Calculated properties

formula	symmetry	case	functional	remark	result
SiC	P63mc, hexagonal	interstitial B at the core of the basal 90° Shockley partial dislocation with Si core atoms, 4H polytype, Burgers vector 1/3⟨1-100⟩, line along ⟨11-20⟩, glide plane (0001), core structure: glide set, with the single-period reconstruction, one defect per 12.3 Å of line	r²SCAN	this method missed its lab check in Si	binding energy to the dislocation (positive if they attract, Fermi level 0.51 eV above the valence band) 2.46 eV; binding energy to the dislocation (positive if they attract, Fermi level 2.07 eV above the valence band) 4.53 eV
InP	F-43m, cubic	Be_i at the P-terminated core of the 90° Shockley partial, Burgers vector 1/6⟨112⟩, line along ⟨110⟩, glide plane (111), core structure: glide set, with the double-period reconstruction, one defect per 16.7 Å of line	HSE06 on r2SCAN geometries	the same calculation in r2SCAN missed its lab check in Si	binding energy to the dislocation (positive if they attract, Fermi level at mid-gap, charge 0 at the core and +2 in the bulk) 1.14 eV
ZnO	P63mc, hexagonal	substitutional Sn on the Zn site at a mixed-type threading dislocation with b = a + c, 1/3⟨11-23⟩(1-100) slip system, dislocation line along [0001], lowest-energy core configuration found, 1 defect per 10.4 Å of dislocation length	HSE06 on r2SCAN geometries	the same calculation in r2SCAN missed its lab check in Si; may not be converged with the cell's size	binding energy to the dislocation (positive if they attract, Fermi level 0.14 eV above the valence band) 1.26 eV; binding energy to the dislocation (positive if they attract, Fermi level 2.45 eV above the valence band) 1.38 eV
GaAs	F-43m, cubic	Cu_Ga at the perfect screw dislocation, Burgers vector 1/2⟨110⟩, line along ⟨110⟩, core structure: glide set, reconstructed with a double period, one defect per 16.0 Å of line	HSE06 on r2SCAN geometries	the same calculation in r2SCAN missed its lab check in Si	binding energy to the dislocation (positive if they attract, Fermi level 0.17 eV above the valence band) 1.48 eV; binding energy to the dislocation (positive if they attract, Fermi level 1.16 eV above the valence band) 0.46 eV
Ge	Fd-3m, cubic	In substituting for Ge at the 90° Shockley partial, Burgers vector 1/6⟨112⟩, line along ⟨110⟩, glide plane (111), core structure: glide set, with the double-period reconstruction, one defect per 16.1 Å of line	HSE06 on r2SCAN geometries	the same calculation in r2SCAN missed its lab check in Si; an electronic state is unsure	binding energy to the dislocation (positive if they attract, charge -1) 0.63 eV
AlN	P63mc, hexagonal	S_N at the perfect basal screw dislocation, Burgers vector 1/3⟨11-20⟩, line along ⟨11-20⟩, core structure: shuffle set, in the middle of a six-membered ring, one defect per 12.4 Å of line	dielectric-dependent r2SCAN hybrid on r2SCAN geometries	the same calculation in r2SCAN missed its lab check in Si	binding energy to the dislocation (positive if they attract, charge +1) 1.27 eV
Si	Fd-3m, cubic	C interstitial at the vacancy-type Frank partial, Burgers vector 1/3⟨111⟩, line along ⟨110⟩, fault plane (111), core structure: 5/7 ring, with every atom fourfold, one defect per 15.4 Å of line	r²SCAN	this method missed its lab check	binding energy to the dislocation (positive if they attract, Fermi level 0.15 eV above the valence band) 2.58 eV; binding energy to the dislocation (positive if they attract, Fermi level 0.54 eV above the valence band) 2.58 eV
GaP	F-43m	Ga vacancy at the Ga core of the 30° Shockley partial, Burgers vector 1/6⟨112⟩, line along ⟨110⟩, glide plane (111), core structure: glide set, with its core atoms paired along the line, one defect per 15.4 Å of line	r²SCAN	this method missed its lab check in Si; includes the potential of a charged line, which depends on the cell	binding energy to the dislocation (positive if they attract, Fermi level 0.42 eV above the valence band) 1.86 eV; binding energy to the dislocation (positive if they attract, Fermi level 1.47 eV above the valence band) 0.68 eV